Simulation summary

Calculations on substitutional Pt replacing one N atom at a depth of 0.8 Å beneath the N-terminated ε-TaN(101̄1) surface (optimized geometry has Pt off its nominal site) with rev-vdW-DF2 yield a height of the platinum atom over the uppermost atoms of the pristine surface of 0.49 Å, an off-center displacement of Pt of 1.36 Å, a Pt–N nearest-neighbour distance of 2.48 Å, a Pt–Ta nearest-neighbour distance of 2.55 Å, a Bader effective charge of Pt of -1.02 e and a maximum host-atom displacement of 0.13 Å.